DFT results

1. Zr2Al2O7 in the amorphous state, reaction Zr-O + NH3 → Zr-NH2 + H-O of one molecule with one Zr-O bond, average of 3 typical bonds: r²SCAN+rVV10 (remark: barely checked against measurements; a learned potential made the glass; probably about 0.2 eV too low, to judge by coupled cluster on molecules; the search is unsure in glasses with a metal; at some sites the attacked bond doesn't fully break; at some sites it includes a lasting rearrangement of the glass) E(TS) − E(free molecule) − E(empty glass) 3.49 eV
2. Ge(110) with a single hydrogen atom chemisorbed on each first-layer germanium atom, etch step (*Ge)(*GeH)2Ge• + PF5(g) → (*Ge)(*GeH)2GeF + PF4(g) (the dangling bond taking F from PF5), cell area 1.36 nm²: HSE06-D3(BJ)//r²SCAN+rVV10 (remark: this method missed its lab check on barriers; semilocal DFT tends to lower or remove radicals' barriers) TS energy relative to isolated reactants 0.65 eV, reverse barrier height measured from the adsorbed product state 0.28 eV